DFT-r2SCAN predicts that orthorhombic PtSi has a magnetic moment of 0.00 μB/atom.